{"formula": "stannic oxide", "sg": "R32, rhombohedral", "xc": "HSE06@PBE", "calculated band gap [eV]": 3.72, "measured": "SnO2 (phase not stated): band gap 3.6 eV (bulk, approximate)"}
{"formula": "Ga₃TeSeS", "case": "2D form", "xc": "PBE0@PBE", "calculated band gap [eV]": 3.23}
{"formula": "CrMnO4", "sg": "Cmmm", "case": "at 5 GPa", "xc": "rSCAN", "calculated band gap [eV]": 0.00}
{"formula": "TiSiC₂", "sg": "P3m1, trigonal", "case": "(0001)-plane biaxial strain: +2%, cell clamped out of plane", "xc": "GW (G0W0@PBEsol)", "calculated band gap [eV]": 1.79}
{"formula": "lead zinc oxide PbZnO₂", "sg": "P3m1, trigonal", "case": "under an applied pressure of 0.5 GPa", "xc": "GLLB-SC", "calculated band gap [eV]": 2.20}
{"formula": "Y3Sc3InN7", "sg": "R3m", "case": "+0.75% biaxial strain in the (0001) plane", "xc": "r2SCAN", "calculated band gap [eV]": 0.69}
{"formula": "magnesium cadmium zinc telluride MgCdZnTe₃", "sg": "P3m1, trigonal", "xc": "GW (G0W0@PBE)", "calculated band gap [eV]": 1.72}
{"formula": "lead aluminum hafnium oxide PbAl₂HfO₆", "sg": "P4/mmm, tetragonal", "xc": "GW (G0W0@PBE)", "calculated band gap [eV]": 3.33}